orthorhombic In₃Al₂PAs₄ (100) surface (Imm2), slab thickness = 8.3 Å by LDA (remark: doubtful: it includes the strain energy of another functional's geometry) → surface energy 0.7 J/m2
Nb2Fe (I4/mcm), (100) surface, 12.0 Å film by PBEsol → surface energy 2.9 J/m2
orthorhombic Hf₆CoPd₂ (010) surface (Amm2), slab thickness = 20.6 Å by HSE06 (remark: doubtful: it includes the strain energy of another functional's geometry) → surface energy 1.5 J/m2
tetragonal zinc telluride (100) surface (P4₂/mnm), slab thickness = 18.5 Å by LDA (remark: doubtful: it includes the strain energy of another functional's geometry) → surface energy 0.3 J/m2 [observed: ZnTe (F-43m): surface energy 0.56 J/m² ((110) face, fracture energy, fracture experiments)]
rhombohedral potassium tantalate (112̄0) surface (R3̄), slab thickness = 5.4 Å by r2SCAN+rVV10 → surface energy 0.7 J/m2
tetragonal LaCo₄B₄ (001) surface (P4₂/n), slab thickness = 7.5 Å by WC (remark: doubtful: it includes the strain energy of another functional's geometry) → surface energy 2.8 J/m2
Zr4CoPt (I422), (100) surface, 9.7 Å film by SOGGA (remark: doubtful: it includes the strain energy of another functional's geometry) → surface energy 2.2 J/m2
rhombohedral CuGePS (112̄0) surface (R3m), slab thickness = 7.5 Å by SevenNet-l3i5 (machine-learned potential) → surface energy 0.5 J/m2